FeNi2 (space group #227)
functional: DFT-PBEsol
remark: doubtful: it includes the strain energy of another functional's geometry
total-energy difference E − E_Cmmm: 194.5 meV/atom

TiMo (space group #221)
functional: DFT (LDA)
remark: doubtful: it includes the strain energy of another functional's geometry
total-energy difference E − E_Cmmm: 40.17 meV/atom